Calculated properties

α-cristobalite SiO₂(101) with a single-silanol density of 4.9 nm⁻², reaction O-SiH2(NEt2)* + NH2 → O-SiH2(NEtCHMe)* + NH3 (hydrogen abstraction by a radical; following O-H* + SiH2(NEt2)2 → O-SiH2(NEt2)* + HNEt2; the grafted Si is bonded to one O of the surface), in-plane supercell area of 1.63 nm² by r2SCAN+rVV10 → ZPE contribution to Ea (from the adsorbed state) -0.12 eV, zero-point energy correction to the adsorption energy before reaction 0.09 eV
Ge(100)-(2×1):H, one H per surface dimer atom, reaction Ge-H* + ZrCl4 → Ge-Cl* + ZrHCl3 (ligand's swap with surface hydrogen), A = 1.28 nm² per surface cell by r2SCAN+rVV10 → ZPE(TS) − ZPE(adsorbed state) -0.02 eV, ΔE_ZPE of the TS with respect to the separated reactants -0.01 eV, zero-point energy correction to the adsorption energy before reaction 0.01 eV, change in the reaction energy on including ZPE, for separated reactants going to separated products -0.04 eV
(0001) surface of β-Si₃N₄ terminated by F (6.0 nm⁻²) and NH (6.0 nm⁻²), etch step (*N)SiF3 + HF(g) + H2O(g) → *NH + H2O(g) + SiF4(g) (HF breaking the last Si-N back bond, with H2O as the proton's relay; once the site has reacted with 2 HF), simulation cell of 1.50 nm² by r2SCAN+rVV10 → zero-point vibrational energy (ZPVE) correction to the barrier height from the adsorbed state -0.02 eV, ΔE_ZPE of the transition state vs. separated reactants 0.14 eV, E_coads(with ZPE) − E_coads(without ZPE) for both molecules before reaction 0.17 eV, ZPVE term in ΔEr (sep. reactants → sep. products) 0.08 eV